Crystal & Symmetry & System & Theory & Remark & Result \\
\hline
Cd2AlNO2 & Cmc21 & - & r2SCAN+D3(BJ) & - & lowest optical phonon at the zone centre (negative if imaginary) 71.53 cm⁻¹ \\
BaLaH5 & C2/c & - & HSE06 & - & lowest optical phonon at the zone centre (negative if imaginary) -210.5 cm⁻¹ \\
tetragonal Ta$_{2}$W$_{2}$Al & I4/mmm, no. 139 & on the lattice of Ta2W2Cu & PBEsol & - & lowest optical phonon at the zone centre (negative if imaginary) 99.90 cm⁻¹ \\
hexagonal Nb$_{4}$B$_{2}$SnTe & P$\bar{6}$m2, no. 187 & - & MACE-MPA-0 (machine-learned potential) & - & lowest optical phonon at the zone centre (negative if imaginary) 74.98 cm⁻¹ \\
PbZrP2O8 & P-3m1 & - & PBEsol & - & lowest optical phonon at the zone centre (negative if imaginary) -70.59 cm⁻¹; mean electronic relative permittivity 3.694; long-wavelength refractive index (mean over directions) 1.922; birefringence (extraordinary less ordinary index) 0.011 \\
rhombohedral InGaO$_{3}$ & R3c, no. 161 & +0.75% biaxial strain in the (0001) plane & PBEsol & - & lowest optical phonon at the zone centre (negative if imaginary) 131.7 cm⁻¹; mean lattice thermal conductivity at 300 K 9.253 W/(m K); lattice thermal conductivity across the c axis at 300 K 9.154 W/(m K); lattice thermal conductivity along the c axis at 300 K 9.450 W/(m K); mean lattice thermal conductivity at 300 K with a single isotope of each element 9.275 W/(m K) \\
monoclinic Nb$_{10}$CoRh & C2/m, no. 12 & +3% biaxial strain in the (100) plane, other dimensions held & PET-OMat-S (machine-learned potential) & - & lowest optical phonon at the zone centre (negative if imaginary) 42.47 cm⁻¹ \\
Ti3CuN & P63/mmc & - & PET-OMat-S (machine-learned potential) & - & lowest optical phonon at the zone centre (negative if imaginary) -67.52 cm⁻¹ \\
tetragonal AgCuTl$_{2}$S$_{4}$ & I$\bar{4}$2m, no. 121 & - & SG4 & - & lowest optical phonon at the zone centre (negative if imaginary) 39.50 cm⁻¹ \\
tetragonal Hf$_{3}$TiPd$_{2}$ & P4mm, no. 99 & -2.4% biaxial strain in the (001) plane, other dimensions held & PBEsol & - & lowest optical phonon at the zone centre (negative if imaginary) 72.86 cm⁻¹ \\
spinel Ge$_{3}$N$_{4}$ & - & +2% uniaxial strain along [001], other dimensions held & r2SCAN & - & lowest optical phonon at the zone centre (negative if imaginary) 146.8 cm⁻¹ \\
orthorhombic TaNb$_{3}$Ni$_{2}$ & Amm2, no. 38 & -2.4% biaxial strain in the (100) plane, other dimensions held & PET-MAD-S 1.6 (machine-learned potential) & - & lowest optical phonon at the zone centre (negative if imaginary) 111.5 cm⁻¹ \\
Sc2AuGa3 & P3m1 & - & PET-OMat-S (machine-learned potential) & - & lowest optical phonon at the zone centre (negative if imaginary) 90.61 cm⁻¹ \\
Na2CdTe2 & P3m1 & - & PBEsol & - & lowest optical phonon at the zone centre (negative if imaginary) 49.97 cm⁻¹ \\
NiAg7 & Fm-3m & - & SevenNet-l3i5 (machine-learned potential) & - & lowest optical phonon at the zone centre (negative if imaginary) 72.44 cm⁻¹ \\
orthorhombic KCN & Pmmn, no. 59 & - & r2SCAN & - & lowest optical phonon at the zone centre (negative if imaginary) 52.90 cm⁻¹ \\
tetragonal TaTi$_{2}$W$_{3}$ & P4/mmm, no. 123 & - & PET-OMat-S (machine-learned potential) & - & lowest optical phonon at the zone centre (negative if imaginary) 62.27 cm⁻¹ \\
trigonal NiSe$_{2}$ & P$\bar{3}$m1, no. 164 & +2.4% biaxial strain in the (0001) plane, other dimensions held & HSE06+D3(BJ) & - & lowest optical phonon at the zone centre (negative if imaginary) 128.8 cm⁻¹ \\
monoclinic In$_{3}$GaSe$_{3}$S & Cm, no. 8 & at 4 GPa & rVV10 & - & lowest optical phonon at the zone centre (negative if imaginary) 41.89 cm⁻¹ \\
infinite-layer CaCuO$_{2}$ & - & +3% biaxial strain in the (100) plane & PET-OMAD-S (machine-learned potential) & - & lowest optical phonon at the zone centre (negative if imaginary) 45.90 cm⁻¹ \\
orthorhombic Ti$_{5}$Pd & Cmmm, no. 65 & +1% uniaxial strain along [100] & MEAM (force field) & - & lowest optical phonon at the zone centre (negative if imaginary) 74.71 cm⁻¹ \\
rhombohedral LuScN$_{2}$ & R3m, no. 160 & - & PET-MAD-S 1.6 (machine-learned potential) & - & lowest optical phonon at the zone centre (negative if imaginary) 58.01 cm⁻¹ \\
tetragonal BaCo$_{2}$Sb$_{2}$ & I4/mmm, no. 139 & - & HSE06 & doubtful: it relaxed to a cell whose proportions differ from the given one's by over 8% & lowest optical phonon at the zone centre (negative if imaginary) -60.39 cm⁻¹ \\
orthorhombic ScTi$_{2}$N$_{3}$ & Immm, no. 71 & - & PBEsol & - & lowest optical phonon at the zone centre (negative if imaginary) 226.8 cm⁻¹; electron-phonon coupling constant λ 0.491; electrons' mean free path at 300 K 5.828 nm \\